Computed values

We ran DFT-PBEsol on MnCo2Cu4Pt [Fmm2, No. 42] and found that its formation enthalpy is 0.08 eV atom⁻¹.
We ran hybrid DFT (HSE06) on Ca3CdO4 [Pmmm, No. 47] and found that its calculated electronic band gap is 3.64 eV.
We ran DFT (r2SCAN) on palladium monosulfide (PdS) [P6_3/mmc, No. 194] (biaxially strained by -2% in the (0001) plane) (remark: doubtful) and found that its average Fermi velocity is 3.357 10⁵ m/s.
When MgHg3S2Se2 [Fmm2, No. 42] (fixed MgCd3S2Se2 cell) is calculated with DFT-PBEsol (remark: doubtful: the gap is so narrow that the bands may be crossed or inverted), the calculated minimum direct energy gap is 0.134 eV.
We ran DFT-PBEsol on Pd12AuIn3 [P4/mmm] and found that its R at 589 nm is 61.78 %, its refractive index at 589 nm is 2.448, its k at 589 nm is 3.706, its refractive index at 193 nm is 1.317 and its k at 193 nm is 1.460.
We ran r2SCAN+rVV10 on Nb2Ru5Ir [Pmmm, No. 47] and found that its calculated electronic band gap is 0.00 eV.
When WTi2S2Se2Te2 [P3m1, No. 156] (fixed WMo2S2Se2Te2 cell) is calculated with hybrid DFT (HSE06), the calculated electronic band gap is 0.00 eV.
When Ta2Nb3Hg [Cmmm, No. 65] is calculated with DFT (r2SCAN), the electronic density of states near the Fermi level (within about 0.2 eV) is 0.941 states/eV per atom, the polycrystalline shear modulus in the Voigt-Reuss-Hill approximation is 55.75 GPa, the VRH Young's modulus is 151.4 GPa, the VRH Poisson's ratio is 0.358, the isotropic aggregate VP is 4.441 km s⁻¹ and the transverse sound velocity vt of the polycrystalline aggregate is 2.090 km s⁻¹.
When MgLa3O [Pmmm, No. 47] is calculated with HISS, the calculated electronic band gap is 0.00 eV.
We ran DFT (r2SCAN) on La4Si2O [I4/mmm, No. 139] and found that its electronic density of states near the Fermi level (within about 0.2 eV) is 0.948 states/eV per atom.
We ran DFT-PBEsol on Sr2CaMgCl8 [Cmmm, No. 65] (biaxially strained by +2% in the (100) plane) and found that its E_strained − E_unstrained is 4.081 meV atom⁻¹ and its average in-plane normal stress (+ tensile, − compressive) is 1.320 GPa.
When MgBeSnPbAs4 [C2, No. 5] (C2 ordering) is calculated with MACE-MPA-0 (machine-learned potential), the bulk modulus B0 is 56 GPa.